First-principles data

Formula & Case & Functional & Remark & Core-level S 2p3/2 binding energy (on a scale that puts the mean O 1s line of the amorphous Al2O3 at 531 eV, calibrated to one measured line of each element) [eV] \\
\hline
amorphous Al2O3 on amorphous InGaZnO4 & added S atom (bonded to 2 Al at 2.21 to 2.43 Å and 2 In at 2.46 to 2.47 Å; 0.3 Å into the amorphous Al2O3 from the interface) at an O vacancy with added S (charge 0; 0.3 Å into the amorphous Al2O3 from the interface) in a stack & PBEsol ΔSCF on HSE06 geometries & atoms' shifts narrowly missed their lab check; one small model of the interface; includes a wider rearrangement of the stack & 161.94 \\